When a neutral Pd-on-Pt antisite in Mg2PtPd [Cmmm] (32-atom cell, from the pure elements) is calculated with WC (remark: doubtful: it includes the strain energy of another functional's geometry), the formation energy is 0.26 eV.
When the point defect V$_{La}^{×}$ (next to 5 Ga and 2 Rh) in Ga3 La4 Rh1 [Pmm2] (supercell size: 32 atoms, reference: pure elements) is calculated with r2SCAN+SOC (remark: doubtful: it includes the strain energy of another functional's geometry), the formation energy is 2.61 eV.
We ran SevenNet-l3i5 (machine-learned potential) on a neutral Pd vacancy (site 4 of 4) in Pd9AuSn2 [P4/mmm] (24-atom cell, from the pure elements) and found that its formation energy is 0.95 eV.
When a neutral Hf-on-Y antisite (site 2 of 2) in Y2HfZrN4 [P2/m] (32-atom cell, from the pure elements) is calculated with PBEsol, the formation energy is 0.52 eV.
We ran PBEsol on the point defect V$_{Te}^{×}$ (site 5 of 6) in a sheet of Bi5 Sb1 Se3 Te6 (supercell size: 30 atoms, reference: pure elements) and found that its formation energy is 1.56 eV.
When the point defect H$_{i}^{×}$ in In1 N7 Sc6 [R$\bar{3}$] (supercell size: 28 atoms, reference: pure elements) is calculated with PBEsol, the formation energy is 1.08 eV.
When a neutral Au-on-Zn antisite in PdAu2Zn2 [R-3m] (35-atom cell, from the pure elements) is calculated with r2SCAN+SOC (remark: doubtful: it includes the strain energy of another functional's geometry), the formation energy is 0.77 eV.
When a neutral Co vacancy (next to 6 Ga and 3 Hf) in Hf3Co2Ga4 [P3] (27-atom cell, from the pure elements) is calculated with HSE06 (remark: doubtful: it includes the strain energy of another functional's geometry), the formation energy is 1.10 eV.
When the point defect V$_{Se}^{×}$ (site 2 of 4) in Pt3 Se8 Ta1 [P$\bar{3}$m1] (supercell size: 36 atoms, reference: pure elements) is calculated with LDA (remark: doubtful: it includes the strain energy of another functional's geometry), the formation energy is 2.31 eV.
We ran PET-OMAD-S (machine-learned potential) on the point defect V$_{Hf}^{×}$ (site 3 of 3) in Hf3 S4 Te2 [P3m1] (supercell size: 36 atoms, reference: pure elements) (remark: doubtful: it includes the strain energy of another functional's geometry) and found that its formation energy is 4.61 eV.
We ran MACE-MPA-0 (machine-learned potential) on the point defect V$_{Bi}^{×}$ in Bi2 O6 Sr1 [P6$_{3}$/mcm] (supercell size: 36 atoms, reference: pure elements) and found that its formation energy is 9.43 eV.
We ran PET-OMat-S (machine-learned potential) on the point defect V$_{Ir}^{×}$ (site 2 of 3) in Ga1 Ir4 La2 Si3 [P$\bar{4}$m2] (supercell size: 30 atoms, reference: pure elements) and found that its formation energy is 2.45 eV.
We ran MACE-MPA-0 (machine-learned potential) on the point defect Pb$_{Ca}^{×}$ in Ca1 Pb1 Se4 Sr2 [P2/m] (supercell size: 32 atoms, reference: pure elements) and found that its formation energy is 2.95 eV.
When the point defect Ge$_{Mg}^{×}$ in Ge2 La1 Mg1 Ru2 [P4mm] (supercell size: 24 atoms, reference: pure elements) is calculated with r2SCAN+SOC (remark: doubtful: it includes the strain energy of another functional's geometry), the formation energy is 0.96 eV.
We ran r2SCAN on the point defect O$_{i}^{×}$ in Ni1 O4 Te1 [P$\bar{1}$] (supercell size: 36 atoms, reference: pure elements) and found that its formation energy is 2.97 eV.
We ran r2SCAN on the point defect V$_{O}^{×}$ (site 5 of 6) in Fe1 In1 O6 Zn3 [R3m] (supercell size: 33 atoms, reference: pure elements) (remark: not the ground state; doubtful: it includes the strain energy of another functional's geometry) and found that its formation energy is 4.45 eV.
When a neutral Sc vacancy (next to 5 Bi and 1 Te) in Sc5Bi4Te [I4/m] (30-atom cell, from the pure elements) is calculated with SevenNet-l3i5 (machine-learned potential), the formation energy is 1.74 eV.
We ran PBEsol on the point defect C$_{i}^{×}$ in Co1 Ni1 Si4 [Pmmn] (supercell size: 24 atoms, reference: pure elements) and found that its formation energy is 4.01 eV.
When a neutral Zn interstitial in LaZnHfAs3 [P21/m] (24-atom cell, from the pure elements) is calculated with r2SCAN, the formation energy is 0.75 eV.
When the point defect Bi$_{Sr}^{×}$ (next to 6 Te) in Bi1 Sr4 Te3 [Pm$\bar{3}$m] (supercell size: 32 atoms, reference: pure elements) is calculated with HSE06 (remark: doubtful: it includes the strain energy of another functional's geometry), the formation energy is 3.30 eV.
When the point defect V$_{Fe}^{×}$ (next to 2 Co, 6 Ni and 4 Pt) in Co2 Fe2 Ni3 Pt1 [Pmm2] (supercell size: 32 atoms, reference: pure elements) is calculated with r2SCAN, the formation energy is 1.85 eV.
We ran SCAN on the point defect As$_{Ga}^{×}$ (site 2 of 5) in As4 Ga5 In1 Sb2 [P3m1] (supercell size: 36 atoms, reference: pure elements) (remark: doubtful: it includes the strain energy of another functional's geometry) and found that its formation energy is 1.65 eV.
When the point defect V$_{C}^{×}$ in Al2 C2 La1 [P$\bar{3}$m1] (supercell size: 30 atoms, reference: pure elements) is calculated with r2SCAN, the formation energy is 1.97 eV.
When the point defect V$_{Ca}^{×}$ in Ca2 Cu4 Ge3 Pd1 [P$\bar{4}$m2] (supercell size: 30 atoms, reference: pure elements) is calculated with mBEEF (remark: doubtful: it includes the strain energy of another functional's geometry), the formation energy is 3.45 eV.